Computed values

We ran PBEsol+DMFT on HfCrNb₂C₄ [C2/m, No. 12] and found that its calculated band gap is 0.00 eV.

When LiAgSnN₂ [P4̄m2, No. 115] (at the lattice parameters of LiAgPbN₂) is calculated with LDA, the calculated band gap is 0.00 eV.